Formula	Space group	Case	Theory	Result	measured
HfFe2Si2	I4/mmm	no spin	DFT-r2SCAN	D_calc 8.62 g/cc; E_coh 5.44 eV per atom; Fermi-level density of states 0.488 per eV per atom	-
Heusler SnPd2Er	-	-	DFT-r2SCAN	D_calc 11.00 g/cc; signed distance to the hull of all other phases (positive above) -27 meV per atom; Fermi-level density of states 0.44 per eV per atom	-
Co4CaKAs4	P4/mmm	-	DFT-r2SCAN	D_calc 5.71 g/cc; E_coh 3.79 eV per atom; Fermi-level density of states 0.61 per eV per atom	-
ClF·HF	P2_1	-	r2SCAN+D4	D_calc 1.66 g/cc; signed distance to the hull of all other phases (positive above) 84 meV per atom	-
AgSr2Si3	Fmmm	-	DFT-r2SCAN	D_calc 4.25 g/cc; signed distance to the hull of all other phases (positive above) -115 meV per atom; E_coh 3.94 eV per atom; Fermi-level density of states 0.12 per eV per atom	-
Cs2RuCl6 (cesium hexachlororuthenate(IV))	Fm-3m	-	r2SCAN+rVV10	D_calc 3.72 g/cc; signed distance to the hull of all other phases (positive above) -99 meV per atom; E_coh 3.41 eV per atom	-
GaCd3Sb3	P2_1/c	-	r2SCAN+rVV10	D_calc 6.44 g/cc; signed distance to the hull of all other phases (positive above) 58 meV per atom; E_coh 2.25 eV per atom	-
AgKO	I4/mmm	-	DFT-r2SCAN	D_calc 4.11 g/cc; E_coh 3.07 eV per atom	AgKO (tetragonal, I-4): density 4.04 g/cm³ (X-ray density)